1. NiAs-type beryllium sulfide: PBE formation energy from the elements -0.54 eV atom⁻¹; vs measured: BeS (zincblende, F-43m): formation enthalpy -56 kcal/mol (298.15 K, solution calorimetry)
2. LaIr3Si2 (space group P6/mmm): revTPSS cell volume per atom 16.6 A^3/atom